DFT results

crystal	space group	method	result
I1 Rh1 Se1	P6$_{3}$mc	vdW-DF3-opt2	energy of formation -0.3 eV per atom
B-type NiSi$_{2}$ contact to 2.5 × 10²⁰ cm⁻³ doped Si with 1/3 monolayer of B in atomic plane 0	-	PBEsol interface lineup with HSE06 bulk band edges including spin-orbit coupling	electron barrier 0.861 eV